{"compound": "thallium vanadium sulfide (Tl3VS4)", "space_group": "I-43m", "method": "DFT-r2SCAN", "E_form [eV atom⁻¹]": -0.76}
{"compound": "AsAuKRb", "space_group": "P21/m", "system": "same cell size and shape as RbKAgAs", "method": "DD-PBE0", "calculated bandgap energy [eV]": 1.73}
{"compound": "AgCuHf4", "space_group": "P4/mmm", "method": "DFT-r2SCAN", "length of lattice vector a [Å]": 3.182, "unit-cell parameter c [Å]": 11.55, "crystal density [g/cm^3]": 12.57, "mean nearest-neighbor separation [Å]": 2.917, "average distance between Cu and its 12 nearest neighbours [Å]": 2.951}
{"compound": "AgCuIn2Te4", "space_group": "I-42m", "method": "PET-OMat-S (machine-learned potential)", "average volume per atom [Å3/atom]": 33.0}
{"compound": "Ag2Hg2P2S3Se5", "space_group": "P1", "method": "DFT-r2SCAN", "mean shortest distance from Se to any other atom [Å]": 2.229}
{"compound": "InPd3", "space_group": "Pm-3m", "system": "uniaxially strained by -0.8% along [110]", "method": "WC", "remark": "without LO-TO splitting", "highest Γ-point phonon frequency [cm⁻¹]": 206}
{"compound": "MnRe3Ga4Si4", "space_group": "I4mm", "system": "+1.5% uniaxial strain along [110]", "method": "DFT-PBEsol", "remark": "without LO-TO splitting", "highest Γ-point phonon frequency [cm⁻¹]": 442}
{"compound": "CuInSn", "space_group": "P4/nmm", "method": "r2SCAN+D3(BJ)-ATM", "E_form [eV atom⁻¹]": -0.01}